Calculations on the etch step (*Ge)2(*SiH)SiF + HF(g) → (*Ge)(*SiH)SiF2 + *GeH (HF breaking the Si-Ge back bond; Ge in place of two of the site's Si neighbours) on Si(100)-(2×1), with one H on each dimer atom (1.18 nm² cell) with transition-state theory on HSE06-D3(BJ)//r2SCAN+rVV10 (remark: r2SCAN+rVV10 missed its lab check on barriers) yield a log10 of the pseudo-first-order rate constant in s⁻¹ per free site, from the gas at 1 Torr and 25 °C of -18.2, a log10 of the pseudo-first-order rate constant in s⁻¹ per free site, from the gas at 1 Torr and 250 °C of -9.1, a log10 of the pseudo-first-order rate constant in s⁻¹ per free site, from the gas at 1 Torr and 600 °C of -4.2, a log10 of the first-order rate constant in s⁻¹ for reaction of the adsorbed reactant at 25 °C of -13.4, a log10 of the first-order rate constant in s⁻¹ for reaction of the adsorbed reactant at 250 °C of -2.4 and a log10 of the first-order rate constant in s⁻¹ for reaction of the adsorbed reactant at 600 °C of 3.4. With transition-state theory on r2SCAN+rVV10, we obtain for the etch step (*Ge)(*Si)(*SiCl)GeCl + HCl(g) → (*Ge)(*SiCl)GeCl2 + *SiH (HCl breaking the Ge-Si back bond) on (100)-oriented Si$_{0.5}$Ge$_{0.5}$ with a 2×1 surface whose dimer atoms each carry one Cl (at the Ge that starts bonded to Cl at 2.16, Si at 2.41, Si at 2.47 and Ge at 2.44 Å, whose 2.41 Å bond breaks, 1.22 nm² cell) (remark: this method missed its lab check on barriers; a higher saddle may lie on the way; a lower path may exist; one random arrangement of the alloy; other bonds change too) a common logarithm of the rate in s⁻¹ per empty site for crossing the barrier from the gas at 1 Torr and 25 °C of -26.0, a common logarithm of the rate in s⁻¹ per empty site for crossing the barrier from the gas at 1 Torr and 250 °C of -13.7, a common logarithm of the rate in s⁻¹ per empty site for crossing the barrier from the gas at 1 Torr and 600 °C of -7.0, a base-10 logarithm of the first-order rate constant in s⁻¹ for reaction of the adsorbed reactant at 25 °C of -19.9 and a base-10 logarithm of the first-order rate constant in s⁻¹ for reaction of the adsorbed reactant at 250 °C of -6.7. With transition-state theory on r2SCAN+rVV10, we obtain for the reaction OH* + EtSH → SEt* + H2O (surface group's replacement) on amorphous SiO$_{2}$ surface with an OH density of 4.1 nm⁻² (A = 1.45 nm² per surface cell) (remark: not checked against measurements; one patch of a glass that a learned potential made) a lg(r/s⁻¹) per free surface site, gas → TS, 1 Torr, 100 °C of -14.0, a lg(r/s⁻¹) per free surface site, gas → TS, 1 Torr, 200 °C of -11.0, a lg(r/s⁻¹) per free surface site, gas → TS, 1 Torr, 300 °C of -9.0, a lg(r/s⁻¹) per free surface site, gas → TS, 1 Torr, 400 °C of -7.6, a log₁₀ of the first-order rate constant for reaction from the adsorbed state, in s⁻¹, at 100 °C of -11.7 and a log₁₀ of the first-order rate constant for reaction from the adsorbed state, in s⁻¹, at 200 °C of -6.8. With transition-state theory on r2SCAN+rVV10, we obtain for the reaction NH3(g) → NH2* + H* (dissociative adsorption) at two neighbouring top atoms (bare C and bare C) on otherwise H-covered 4H-SiC(000$\bar{1}$) (A = 0.98 nm² per surface cell) (remark: this method missed its lab check on barriers; a spin crossing wasn't calculated) a lg(r/s⁻¹) per free surface site, gas → TS, 1 Torr, 1350 °C of 4.5 and a lg(r/s⁻¹) per free surface site, gas → TS, 1 Torr, 1600 °C of 4.2.